DFT results

Task: estimate the HSE06 hybrid DFT result for CsYZnSe3 (Cmcm).
Answer: calculated smallest direct band-gap energy E_g,dir 3.12 eV
In experiments on it, the band gap is 2.29 eV (orthorhombic, single crystal, (001) face).

Q: What does r2SCAN meta-GGA give for BaFe2N2 (Ibam)?
A: The calculated smallest direct band-gap energy E_g,dir is 0.58 eV.

Task: estimate the r2SCAN meta-GGA result for NaBrF6 (R-3).
Answer: calculated smallest direct band-gap energy E_g,dir 4.43 eV

Task: estimate the HSE06 hybrid DFT result for CuGaI4 (I-4).
Answer: calculated smallest direct band-gap energy E_g,dir 2.97 eV

Q: What does GGA-PBE give for BeSiN2 (P-4m2)?
A: The calculated smallest direct band-gap energy E_g,dir is 3.60 eV.

Q: What does HSE06 hybrid DFT give for NaCuPdBr6 (R3)?
A: The calculated smallest direct band-gap energy E_g,dir is 0.95 eV.

Task: estimate the HSE06 hybrid DFT result for LuHfNbO6 (Pc).
Answer: calculated smallest direct band-gap energy E_g,dir 5.09 eV and calculated density 8.55 g/cc

Q: What does r²SCAN+U+rVV10 give for WCl3 (R-3c)?
A: The calculated smallest direct band-gap energy E_g,dir is 3.16 eV.

Q: What does HSE06 hybrid DFT give for TaOI2 (C2/m)?
A: The calculated smallest direct band-gap energy E_g,dir is 1.86 eV.

Task: estimate the HSE06 hybrid DFT result for LiZn(CO3)(OH) (Pmn2_1).
Answer: calculated smallest direct band-gap energy E_g,dir 5.82 eV, calculated density 2.93 g/cc and decomposition energy ΔE_d (compound minus competing phases) -16 meV/atom

Q: What does r2SCAN meta-GGA give for Cs2CuF4 (Cmce)?
A: The calculated smallest direct band-gap energy E_g,dir is 2.10 eV.

Task: estimate the HSE06 hybrid DFT result for Y3SbSe6 (Pm).
Answer: calculated smallest direct band-gap energy E_g,dir 1.96 eV

Task: estimate the HSE06 hybrid DFT result for La4Zr3O12 (R3).
Answer: calculated smallest direct band-gap energy E_g,dir 5.26 eV

Q: What does HSE06 hybrid DFT give for Y6PtI10 (P-1)?
A: The calculated smallest direct band-gap energy E_g,dir is 1.22 eV and the calculated band gap including spin-orbit coupling is 1.06 eV.

Task: estimate the HSEsol result for CsSb (P3_121).
Answer: calculated smallest direct band-gap energy E_g,dir 1.62 eV, calculated density 4.37 g/cc and decomposition energy ΔE_d (compound minus competing phases) 54 meV/atom
When CsSb (P212121) is measured, the band gap is 0.8 eV and the density is 4.58 g/cm³ (X-ray).

Q: What does r²SCAN+U give for Fe3VO7 (R3m)?
A: The calculated smallest direct band-gap energy E_g,dir is 2.65 eV.